AgBaTeF (P4/nmm)
functional: r2SCAN+rVV10 with HSE06 band edges
p-type Fermi-level pinning energy relative to the valence band maximum: -0.88 eV
n-type Fermi-level limit below the conduction band edge: 1.40 eV

Ag2ZnSiS4 (Pc), Li on Zn's site, in the growth that favours it most
functional: r2SCAN with HSE06 band edges
defect formation energy of the +1 charge state for EF at the valence band edge: 0.97 eV
defect formation energy of the 0 charge state for EF at the valence band edge: 0.96 eV
defect formation energy of the -1 charge state for EF at the valence band edge: 1.13 eV

BiTeCl (P6_3mc)
functional: r2SCAN+rVV10
exfoliation energy normalised by in-plane area: 16.1 meV Å⁻²
E_exfol/atom: 84 meV atom⁻¹
vacuum level difference between the two sides of the monolayer: 0.96 eV
monolayer thickness t (top to bottom atomic plane): 3.37 Å

monoclinic HfO2, complex of a La substitutional on Hf and a S substitutional on O
functional: DFT (r2SCAN)
remark: La_Hf–S_O(+5) may not be converged; the host may rearrange around La_Hf–S_O(+5); a level of La_Hf–S_O may be missing
metastable (+5/+4) level relative to the valence band maximum: 0.88 eV

anti-Ruddlesden–Popper Bi2Ca4O, vacancy on the O sublattice
functional: r2SCAN+rVV10 with HSE06 band edges
remark: further charges may be stable
(+1/0) level relative to the valence band maximum: 0.79 eV
(+1/0) level's depth below the conduction band minimum: 0.64 eV

BaRh2(P2O7)2 (P-1), (01-1) surface, ending in O (out of RhO) over Rh (out of RhO) and O
functional: DFT (r2SCAN)
depth of empty surface states below the conduction band minimum: 1.32 eV
scalar surface stress ½ Tr f (positive if tensile): 1.3 N/m

YLa3Se6 (P2_1/c), vacancy on the Se sublattice, 4e site at (0.26, 0.68, 0.08), most favorable growth conditions for the defect
functional: r2SCAN+rVV10 with HSE06 band edges
defect formation energy of the +2 charge state for EF at the valence band edge: -1.35 eV
defect formation energy of the +1 charge state for EF at the valence band edge: 0.30 eV
defect formation energy of the 0 charge state for EF at the valence band edge: 2.42 eV
defect formation energy of the -1 charge state for EF at the valence band edge: 4.74 eV
defect formation energy of the -2 charge state for EF at the valence band edge: 7.70 eV

PdCeAs (P6_3/mmc), (10-10) surface, terminated by half a layer of Ce over PdAs
functional: DFT (r2SCAN)
work function φ: 1.76 eV

Ru2Ba3O9 (R-3c), (01-12) surface, terminated by O over BaO
functional: DFT (r2SCAN)
work function φ: 4.76 eV

ZnBaPF (P4/nmm), O substitutional on F
functional: r2SCAN with HSE06 band edges
(0/−1) level relative to the valence band maximum: 0.05 eV
(0/−1) level's depth below the conduction band minimum: 1.18 eV

InCaF5 (C2/c), vacancy on the F sublattice, Wyckoff site 8f, x = 0.24, y = 0.03, z = 0.63, optimal growth conditions for forming this defect
functional: r2SCAN with HSE06 band edges
remark: further charges may be stable
defect formation energy of the +1 charge state for EF at the valence band edge: -4.01 eV
defect formation energy of the 0 charge state for EF at the valence band edge: 1.52 eV
defect formation energy of the -1 charge state for EF at the valence band edge: 7.30 eV

Cr2As (P-62m), dilute Si solute
functional: DFT (r2SCAN)
remark: it replaces As; with a chemical potential of -0.81 eV for the replaced atom
heat of solution ΔH_sol from the pure element: -0.90 eV